First-principles data

Within r²SCAN, BeHoKF6 (space group #11) is found to have a Fröhlich coupling constant α for electrons of 4.73, a polaron binding energy for electrons of 235 meV, an electron polaron effective mass of 2.2 mₑ, a hole polaron coupling constant (Froehlich alpha) of 14.5 and a mean energy of the longitudinal polar phonons of 46 meV.
zircon-type LuPO4 was studied in r²SCAN, where its Fröhlich coupling constant α for electrons equals 2.07, its polaron binding energy for electrons equals 141 meV, its electron polaron effective mass equals 0.71 mₑ, its hole polaron coupling constant (Froehlich alpha) equals 5.58 and its mean energy of the longitudinal polar phonons equals 67 meV.